{"formula": "K₆O₂Te", "sg": "P3̄1m", "xc": "DFT (LDA)", "heat of formation [eV/atom]": -1.20}
{"formula": "WC-type hafnium monosulfide", "sg": "P6̄m2", "case": "-2.4% biaxial strain in the (11-20) plane", "xc": "PET-MAD-S 1.6 (machine-learned potential)", "volume [A^3/atom]": 16.6}
{"formula": "Rb2NbMnF6", "sg": "Fm-3m", "xc": "DFT-r2SCAN", "lowest zone-center optical phonon frequency (negative if imaginary) [cm-1]": 52.66}
{"formula": "ZnAlPSe", "sg": "R3m", "case": "+1.6% biaxial strain in the (0001) plane", "xc": "DFT-PBEsol", "lowest zone-center optical phonon frequency (negative if imaginary) [cm-1]": 77.07}
{"formula": "MgIn₃", "sg": "Pm3̄m", "xc": "DFT-r2SCAN", "volume [A^3/atom]": 24.3}
{"formula": "PtSeO₄", "sg": "I4̄", "xc": "DFT-r2SCAN", "remark": "doubtful: two programs disagree under PBEsol", "crystallographic density Dx [g cm⁻³]": 6.930, "mean distance to the closest neighbouring atom [Å]": 1.740, "mean distance between the selenium site and the 4 closest atoms [Å]": 1.685}
{"formula": "V₅Cr", "sg": "P4/mmm", "case": "on the lattice of Ta5Cr", "xc": "DFT (LDA)", "remark": "doubtful", "total magnetic moment per atom [μ_B/atom]": 0.25}
{"formula": "ZrPb2S5Se", "sg": "P3m1", "xc": "PET-OMat-S+D3(BJ) (machine-learned potential)", "heat of formation [eV/atom]": -0.59}
{"formula": "Ti2Ni", "sg": "I4/mmm", "xc": "MS-B86bl", "average DOS within approximately ±0.2 eV of the Fermi level [states/eV per atom]": 0.740, "average band velocity magnitude at EF [10⁵ m/s]": 3.619}
{"formula": "CdSnN2", "sg": "I-42d", "xc": "DFT-r2SCAN", "lowest zone-center optical phonon frequency (negative if imaginary) [cm-1]": 103.4}
{"formula": "Y₂PtO₂", "sg": "I4/mmm", "xc": "DFT-PBEsol", "heat of formation [eV/atom]": -2.63}
{"formula": "B2 ruthenium monoaluminide", "sg": "Pm3̄m", "xc": "DFT-r2SCAN", "remark": "without LO-TO splitting", "ω_max(Γ) [cm-1]": 323}
{"formula": "Ag₂InBSe₄", "sg": "I4̄", "xc": "PET-OMat-S (machine-learned potential)", "elastic modulus C44 [GPa]": 21.13, "Poisson's ratio νH in the Hill approximation": 0.354, "polycrystalline P-wave velocity [km/s]": 3.690, "polycrystalline transverse sound velocity [km/s]": 1.756, "elastic Debye temperature θD [K]": 203.4}
{"formula": "Rb₂MgH₄", "sg": "I4/mmm", "xc": "DFT-PBEsol", "heat of formation [eV/atom]": -0.27}
{"formula": "anti-ThCr2Si2-type Gd₂BiO₂", "xc": "CHGNet 0.3.0 (machine-learned potential)", "volume [A^3/atom]": 20.8}
{"formula": "ScRhCd₄", "sg": "F4̄3m", "xc": "PET-OMAD-S (machine-learned potential)", "compression modulus [GPa]": 108}
{"formula": "K₄IBrCl₂F₄", "sg": "Amm2", "xc": "DFT-PBEsol", "lowest zone-center optical phonon frequency (negative if imaginary) [cm-1]": 34.06, "average electronic part of the relative permittivity": 2.729, "direction-averaged n(0)": 1.652}
{"formula": "In₂SnSe₄", "sg": "C2/m", "xc": "DFT-PBEsol", "volume [A^3/atom]": 26.7}
{"formula": "Mg₃Nb₂O₈", "sg": "C2/m", "case": "-3% uniaxial strain along [001]", "xc": "DFT-r2SCAN", "volume [A^3/atom]": 11.6}
{"formula": "Cu₂CdTiS₄", "sg": "I4̄2m", "case": "-1.5% uniaxial strain along [100], other dimensions held", "xc": "DFT-PBEsol", "remark": "doubtful", "total (electronic + ionic) dielectric constant": 14.6}
{"formula": "CsLuSeTe", "sg": "R3m", "xc": "DFT-PBEsol", "average electron effective mass [m₀]": 0.41}
{"formula": "Ta₂O₅ (tantalum(V) oxide)", "sg": "Pmmn", "case": "+4.5% biaxial strain in the (001) plane", "xc": "r2SCAN+D3(BJ)", "average electronic part of the relative permittivity": 4.958, "direction-averaged n(0)": 2.227, "observed": "unstrained Ta2O5 (phase not stated): electronic permittivity = 4.8, refractive index = 2.28 (at 400 nm)"}
{"formula": "RbCd₂BO₃Cl₂", "sg": "R32", "xc": "DFT-PBEsol", "orientationally averaged effective hole mass (harmonic average) [m₀]": 2.117, "Hill-averaged shear modulus GH [GPa]": 8.56, "polycrystalline Young's modulus (Hill) [GPa]": 22.87, "elastic modulus C11 [GPa]": 57.92, "elastic modulus C12 [GPa]": 24.27, "elastic modulus C13 [GPa]": 15.02}
{"formula": "NbWTa2Si4", "sg": "Pmm2", "xc": "BEEF-vdW", "average DOS within approximately ±0.2 eV of the Fermi level [states/eV per atom]": 0.476}
{"formula": "BaHfSb₂", "sg": "R3̄m", "xc": "DFT-HSE06", "lowest zone-center optical phonon frequency (negative if imaginary) [cm-1]": 76.26}
{"formula": "Ti3MoC4", "sg": "R-3m", "xc": "DFT-HSE06", "volume [A^3/atom]": 10.0}
{"formula": "CsLiPbF6", "sg": "P312", "xc": "DFT-PBEsol", "Hill-averaged shear modulus GH [GPa]": 9.45, "polycrystalline Young's modulus (Hill) [GPa]": 24.89, "elastic modulus C11 [GPa]": 38.56, "elastic modulus C12 [GPa]": 18.47, "elastic modulus C13 [GPa]": 14.46}
{"formula": "rhombohedral barium bismuth oxide", "sg": "R3̄", "case": "+2.25% shear strain between [1-100] and [0001]", "xc": "DFT-r2SCAN", "remark": "doubtful: the cells may differ in a second way, such as a distortion that only some of them made, so their differences needn't come from the stated change", "mean distance to the closest neighbouring atom [Å]": 2.260, "shortest Bi–X distance (X in the first shell) [Å]": 2.120, "largest Bi–ligand distance in the first coordination shell [Å]": 2.305}
{"formula": "TaPt2SSe5", "sg": "P3m1", "xc": "DFT (LDA)", "average DOS within approximately ±0.2 eV of the Fermi level [states/eV per atom]": 0.277}
{"formula": "PbZnO₂", "sg": "Pnma", "case": "at 8 GPa", "xc": "DFT-r2SCAN", "volume [A^3/atom]": 13.5}
{"formula": "inverse perovskite La₃InO", "case": "+0.75% uniaxial strain along [110]", "xc": "SevenNet-l3i5 (machine-learned potential)", "lowest zone-center optical phonon frequency (negative if imaginary) [cm-1]": 28.56}
{"formula": "Zr4TaAl", "sg": "Amm2", "xc": "DFT-HSE06", "volume [A^3/atom]": 20.9}